Crystal  Symmetry  System  Method  Remark  Result
aqueous reaction SiF3-CH3 + H2O (Si–C cleavage, low-k organosilicate cluster model)  -  +3 explicit H2O, pure H2O, associative, not the lowest path found  LC-ωPBE-D3(BJ)/SMD//B3LYP-D4  this method missed its lab check  Gibbs energy barrier at 25 °C (largest rise from the reactants or any minimum reached first) 149.8 kJ/mol
titanium diboride  #191  Ru diffusion by exchange with a vacancy, Ti-site substitutional–vacancy pair, vacancy also on the Ti site  PBEsol on r2SCAN geometries  the same calculation in r2SCAN missed its lab check; may not be converged with the cell's size  activation energy of diffusion at a fixed vacancy concentration 5.11 eV
first intermediate in the aqueous cleavage of the Si-O bond of Si(OH)3-OZr(OH)3 (a cluster model of a silicate of Zr) by water (helped by H3PO4)  -  3 further explicit waters, etchant at 1 mol/L, associative path; at this point: adduct  ωB97M-V/SMD//B3LYP-D4  -  Si-O Wiberg bond order (bond to the leaving group) 0.64; intrinsic atomic orbital charge on the central Si 1.89 e; intrinsic atomic orbital charge on the leaving O -0.85 e
wurtzite GaN with Ca on 25% of the cation sites and Ta on 12.5% of the cation sites  -  stress-free, one quasi-random Ga30Ca12Ta6N48 cell, single domain  PBEsol  not checked against measurements; functionals disagree widely  piezoelectric constant e33 0.43 C/m²